Co(Me-amd)2/CH3OH thermal ALD of Co on Co(0001), doses: 10 Pa for 2 s then 100 Pa for 10 s, with 5 s purges, Me-amd: N,N'-dimethylacetamidinate by a mean-field microkinetic model on r2SCAN+rVV10//rev-vdW-DF2 (worse than guessing on published processes) (remark: this model missed its lab check; the model has no sink for the precursor's carbon, so any that stays limits growth; the precursor may be bound too weakly, as this method favours another spin; saturation is unsure, as dense layers rebuild the surface; no growth of Co, with solid C favoured; that may be false, as this functional puts deposition too far uphill) -> net Co growth per cycle (100 °C) 0.0054 atoms/nm², net Co growth per cycle (200 °C) 0.00 atoms/nm², net Co growth per cycle (300 °C) 0.00 atoms/nm², net Co growth per cycle (400 °C) 0.00 atoms/nm²
thermal ALD of CoSi2 on Co/Si-terminated CoSi2(110) using CpCo(CO)2 followed by SiH4, doses: 10 Pa for 2 s then 100 Pa for 10 s, with 5 s purges by a mean-field microkinetic model on r2SCAN+rVV10//rev-vdW-DF2 (worse than guessing on published processes) (remark: this model missed its lab check; the precursor already loosens a ligand as it lands; the model has no sink for the precursor's carbon, so any that stays limits growth; no growth of CoSi2, with solid C favoured; that may be false, as this functional puts deposition too far uphill) -> net Co growth per cycle (200 °C) 0.00 atoms/nm², net Si growth per cycle (200 °C) 0.00 atoms/nm², net Co growth per cycle (300 °C) 0.00 atoms/nm², net Si growth per cycle (300 °C) 0.00 atoms/nm², net Co growth per cycle (400 °C) 0.00 atoms/nm², net Si growth per cycle (400 °C) 0.00 atoms/nm²